Simulation summary

Formula; Symmetry; System; Theory; Remark; Result
a-Si3N4 surface bearing 4.3 NH2 groups and 4.3 NH groups per nm²; -; "reaction N-H* + Ru(C6H6)(chd) → N-Ru(C6H6)(chd·H)* (Ru(C6H6)(chd) = (benzene)(1,3-cyclohexadiene)ruthenium) at a full inhibitor layer of acetylacetone (enol) (bound by Hacac + NH2* → C5H7O2* + NH3; 3.4 per nm²), less one molecule per cell,, surface cell area 1.16 nm²"; HSE06-D3(BJ)//r²SCAN+rVV10; "not checked against measurements; a spectator ligand has slipped on or left its metal; an unconfirmed saddle; its edge-sharing tetrahedra may be unusually reactive; one patch of a glass that a learned potential made; the slab has a lower form"; "ΔE‡ relative to the separated reactants 2.26 eV; reaction barrier from the adsorbed state 2.90 eV; TS energy on the inhibited surface relative to that on the uninhibited surface, each at its best site 1.30 eV"
hfac loss from SiOC(CF3)(CHC(CF3)(O))* to give Si* and hfac* on Cu(111); -; hfac: hexafluoroacetylacetonate; optB88-vdW//rev-vdW-DF2; not checked against measurements; reaction energy with each species adsorbed separately 0.36 eV
conversion of adsorbed CH3CC and adsorbed oxygen into adsorbed CH2CC and adsorbed OH on W(110); -; -; harmonic transition-state theory on RPBE//rev-vdW-DF2; -; "log₁₀(k_1/s⁻¹), forward step, per site with θ = 1 for each adsorbed reactant, T = 200 °C -5.8; log₁₀(k_1/s⁻¹), forward step, per site with θ = 1 for each adsorbed reactant, T = 300 °C -2.6; log₁₀(k_1/s⁻¹), forward step, per site with θ = 1 for each adsorbed reactant, T = 400 °C -0.3; common logarithm of the rate constant of the back reaction in s⁻¹ per site, at 300 °C and unit coverages 10.6"
imidazole adsorbed on Si(100)-(2×1), with one H on each dimer atom; -; intact molecule, surface coverage 0.85 nm^-2; HSE06-D3//r²SCAN+rVV10; not checked against measurements; adsorption energy (negative if bound) -0.36 eV
amorphous InGaZnO4; -; "In atom (with a share of the trapped electrons; neighbours O at 2.17, 2.22 and 2.23 Å; nearest metal Zn at 2.58 Å; 1.42 Å from the defect) at an O vacancy holding one H (charge -1; as H on metal; the missing O was bonded to 1 In and 3 Zn; nearest metals In at 1.4 Å, Zn at 2.2 Å, Zn at 2.4 Å, Zn at 3.0 Å and In at 3.2 Å)"; r²SCAN; "not checked against measurements; a learned potential made the glass; metals trap two of the electrons, and in HSE06 such forms are almost never as stable as charge +1; includes a lasting rearrangement of the glass; without the cell's charged background, about 0.2 eV higher per unit of positive charge; with the core hole its sign may differ"; "initial-state ΔBE(In 1s) vs. the In mean in the defect-free film 0.19 eV; ΔE_B(In 1s, initial state) with respect to the same site in the defect-free cell 0.20 eV"
RhAl; Pm-3m; jump of one host Rh atom into a neighboring Rh vacancy, 2.98 Å jump with fractional vector 1, 0, 0; RPBE + a wind-force scattering model; "the same calculation in r2SCAN missed its lab check; the scattering model may not suit this case; its sign is often wrong in transition metals"; wind effective valence times resistivity, K, with the current parallel to the atomic jump (negative sign for a wind force along the electron flow) 83 μΩ cm
amorphous SiO2 after drying, with 1.4 free OH/nm² and exposed, strained Si centers; -; "F atom (in BF2; bonded to B; one of 2 alike) of reacted BF3 (split into BF2 (on O) and F (on Si)), surface concentration Γ = 0.69 nm⁻²"; PBEsol ΔSCF on r²SCAN+rVV10 geometries; "not checked against measurements; one small patch, and a learned potential made the glass; the surface is metastable, as it has a lower form; other products may be lower"; F 1s core-level shift (CLS) from the line of F bound to B in gas-phase BF3 -1.46 eV
gas-phase dissociative electron attachment e⁻ + n-C6H14 → nBu + C2H5⁻; -; parent molecule: hexane; ωB97M-V//ωB97X-D3(BJ); not checked against measurements; thermodynamic threshold energy at 0 K 3.97 eV